Computed values

formula & symmetry & method & remark & result \\
\hline
monoclinic ordered Ba$_{0.5}$Sr$_{0.5}$RuRh$_2$In$_4$ & P2/m, No. 10 & HSE & - & volume 22.0 Å³/atom \\
monoclinic Mg$_2$SOCl$_2$ & C2, No. 5 & r2SCAN+D3(BJ) & - & volume 18.4 Å³/atom \\
Ba2Li2HfS5 & C2/m & r²SCAN & - & density 4.460 g/cm³; mean distance to the nearest neighbour 2.548 Å; lattice constant a 13.65 Å; lattice constant b 4.002 Å; lattice constant c 9.721 Å; β of the conventional cell 118.4 ° \\
tetragonal LiAgAl$_2$Se$_4$ & I-42m, No. 121 & GGA-PBEsol & doubtful & hole mass (harmonic mean over directions) 0.860 m_e \\
tetragonal CaB$_2$O$_4$ (calcium metaborate) & I4/m, No. 87 & MACE-MPA-0 (machine-learned potential) & - & lowest optical phonon at the zone centre (negative if imaginary) -84.20 cm⁻¹ \\
rhombohedral Ga$_6$AlN$_3$Sb$_4$ & R3m, No. 160 & r²SCAN & - & density 5.538 g/cm³; mean distance to the nearest neighbour 2.227 Å; lattice constant a 3.861 Å; lattice constant c 67.89 Å; mean distance from the Sb site to its 4 nearest neighbours 2.572 Å \\
tetragonal Ru$_8$Ga & I4/mmm, No. 139 & GGA-PBEsol & - & formation energy 0.03 eV/atom \\
trigonal InGaAlP$_3$ & P3m1, No. 156 & PBE0 & - & calculated smallest direct gap 2.582 eV \\